Computed values

r²SCAN gives Gd2RuPt (space group P4/mmm) a minimum gadolinium–ruthenium bond distance d_min of 2.98 angstrom and a minimum gadolinium–platinum bond distance d_min of 3.03 angstrom.

r2SCAN+U predicts that Sr2CoTeO6 (space group P-1) has a mean atomic volume of 12.6 Å3/atom.